a free-standing (010) film of 6 cation layers cut from polar orthorhombic (Pca21) HfO2, polar axis c, with 1 HCl taken up on each face per 26 Å² cell; PBEsol on r2SCAN+rVV10 geometries (remark: not checked against measurements); surface formation energy (mean of both faces, relative to the crystal and free HCl at 0 K) 0.7 J/m2; E_rel w.r.t. monoclinic P21/c bulk and HCl(g) at 0 K 261.2 meV per cation; parent bulk phase energy with the monoclinic (P21/c) bulk set to zero 60.0 meV per cation; E_ads per HCl on the clean slab (negative if exothermic) -1.939 eV
step Al(acac)I_ads → Al(acac)_ads + I_ads on the Al/Sc-terminated Al3Sc(111) slab, acac: acetylacetonate; optB88-vdW//rev-vdW-DF2 (remark: this method puts whole depositions too far uphill); energy change of the surface reaction, each species adsorbed on its own 0.25 eV
gas-phase dissociative electron attachment e⁻ + Hf(OEt)3 → Hf(OEt)2 + OEt⁻; r2SCAN-D4//ωB97X-D3(BJ) (remark: not checked against measurements); thermochemical threshold at 0 K 3.64 eV
dissociative ionization of gaseous SiHF2Cl into SiF2Cl + H⁺ + 2 e⁻ by electron impact; PBE0-D3(BJ)//ωB97X-D3(BJ) (remark: not checked against measurements); thermochemical threshold at 0 K 17.55 eV
W in place of Ga near the interface of amorphous SiO2 atop amorphous InGaZnO4 in model 2, within non-crystalline InGaZnO4, 2.5 Å from interface no. 1; TASK (remark: one site in one model; shallow levels aren't counted; includes a wider rearrangement of the stack); stable defect charge at E_F − E_V = 0, with E_V that of a-InGaZnO4 3 e; stable charge state at the CBM of amorphous InGaZnO4 2 e
O at an interstitial site in amorphous In-Ga-Zn oxide (In:Ga:Zn = 1:1:4 at. ratio), at a site where it rests at charge 0 as a peroxide ion, with O bonded to Zn at 2.00 Å, In at 2.23 Å, and O bonded to Zn at 1.97 Å, Zn at 1.98 Å, Fermi level at the conduction band minimum, against ½O2; r2SCAN (remark: a learned potential made the glass; not checked against measurements, and a related check on crystals missed; a single hole may be bound too weakly; one site in one model; includes a lasting rearrangement of the glass; a lower form of another sort isn't counted); formation energy of the defect in the -1 charge state -0.13 eV
gaseous N,N'-dimethyl-2,4-pentanediimine (enamine) (Hnacnac), C atom (bonded to 3 H and C; C-C 1.50 Å), one molecule in free space; RPBE ΔSCF on r2SCAN+rVV10 geometries; C 1s core ionization energy (vacuum-level reference, calibrated using one measured peak) 290.62 eV; carbon 1s core-electron binding energy shift (ΔCEBE) from C bonded to 4 H in gaseous CH4 -0.22 eV
the reaction Al(CH3)3* + RuF5* → Al(CH3)3F* + RuF4* on Ru(0001); optB88-vdW//rev-vdW-DF2 (remark: the same calculation in rev-vdW-DF2 missed its lab check; a lower path, on which other bonds change too, may exist; no saddle, as the path falls straight to the products; further bonds break past the saddle); maximum energy along the proposed reaction path, relative to the separately adsorbed reactants 0.27 eV
4H hexagonal Ag; RPBE (remark: not checked against measurements); A_FS (sum of spin-up and spin-down) 34.0 Å⁻²; Fermi velocity averaged over the Fermi surface 13.9 ×10⁵ m/s; Fermi-level DOS per atom 0.291 states/(eV atom)
N on O's site in amorphous In-Zn oxide (In:Zn = 1:2), at an O site originally bonded to Zn at 1.95 Å, Zn at 1.98 Å, In at 2.17 Å, In at 2.28 Å; r2SCAN (remark: a learned potential made the glass; not checked against measurements, and a related check on crystals missed; one site in one model; in a larger cell the conduction band may take its electrons); (-/+) level relative to the valence band maximum 0.72 eV
the gas-phase ion-pair formation e⁻ + ZnF(acac) → Zn(acac)⁺ + F⁻ + e⁻, acac: acetylacetonato; ωB97M-V//ωB97X-D3(BJ) (remark: not checked against measurements); thermochemical threshold at 0 K 8.76 eV
Si(100)-2×1 with the dangling bond of every dimer atom saturated by one F, etch step (*Ge)2(*SiF)SiF + HF(g) → (*Ge)(*SiF)SiF2 + *GeH (HF breaking the Si-Ge back bond; Ge in place of two of the site's Si neighbours), simulation box with 1.18 nm² in-plane area; rev-vdW-DF2//r2SCAN+rVV10 (remark: not checked against measurements); ΔE_ads prior to reaction (< 0 when bound) -0.33 eV; ΔE (separated reactants → product) -0.55 eV